{"formula": "In4Sb3P", "sg": "Cm", "case": "-1% uniaxial strain along [001]", "xc": "DFT (r2SCAN)", "total energy per atom referenced to zero strain [meV/atom]": 0.564, "axial stress under uniaxial loading (tensile positive) [GPa]": -0.590}